DFT results

Calculations on ordered Si0.75Ge0.25C (space group P-43m) with LDA (remark: doubtful: it includes the strain energy of another functional's geometry) yield a mixing energy relative to SiC and GeC in the F-43m structure of 5.438 meV per atom.